Computed values

At the transition-state theory on r2SCAN+rVV10 level, the reaction WF6 → WF5* + F* (dissociative adsorption) on clean α-quartz SiO2(0001) with its dangling bonds closed by Si-O-Si linkages (calculated in a cell of 1.44 square nanometers) (remark: this method missed its lab check on barriers; may be largely strain) shows a decadic logarithm of the unimolecular rate constant (s⁻¹) for reaction of the adsorbed complex at 300 °C of -10.8 and a decadic logarithm of the unimolecular rate constant (s⁻¹) for reaction of the adsorbed complex at 400 °C of -7.5. At the transition-state theory on r2SCAN+rVV10 level, the reaction AsHC(CH3)3* → AsH2* + CH2C(CH3)2(g) (β-hydride elimination; the group's β H atom goes to the As atom that bore the alkyl) at the two atoms of one dimer (Si-AsHC(CH3)3 and Si-H) on otherwise H-saturated Si(001)(2×1) (cell cross-section 2.36 nm² parallel to the surface) (remark: not checked against measurements; a lower path may exist; a spin crossing wasn't calculated; a structure isn't fully relaxed; the saddle may be that of another motion) shows a log10[k(400 °C)/s⁻¹] of 2.8, a log10[k(600 °C)/s⁻¹] of 6.4, a log10[k(800 °C)/s⁻¹] of 8.6 and a log10[k(1000 °C)/s⁻¹] of 10.2.